Computed values

| Compound | Space group | System | Method | Result |
|---|---|---|---|---|
| TaNb3P4O4 | Cm | - | PBEsol | density of states within about 0.4 eV of the Fermi energy 0.364 states/eV per atom |
| Ta₂NbRu | P4/mmm, #123 | - | PBEsol | density of states within about 0.4 eV of the Fermi energy 0.556 states/eV per atom |
| SrCdCu₄O₆ | Pmm2, #25 | +2.4% biaxial strain in the (001) plane | PBEsol | density of states within about 0.4 eV of the Fermi energy 0.308 states/eV per atom; energy relative to the unstrained structure 9.699 meV atom⁻¹; mean in-plane normal stress in the tension-positive convention 5.320 GPa |
| NbMo₂In₉ | Fmmm, #69 | - | rVV10 | density of states within about 0.4 eV of the Fermi energy 0.433 states/eV per atom; spin polarization near the Fermi level 20.35 %; largest single-site spin moment (m_max) 0.797 μB |